First-principles data

crystal; symmetry; case; functional; remark; ΔEf [eV]
tetragonal W₂Ge₃ (tungsten germanide); I4/mmm, #139; neutral Ge vacancy (14-fold site), 25-site supercell, μ_Ge at the Ge-rich limit; PBE; doubtful: it includes the strain energy of another functional's geometry; 1.21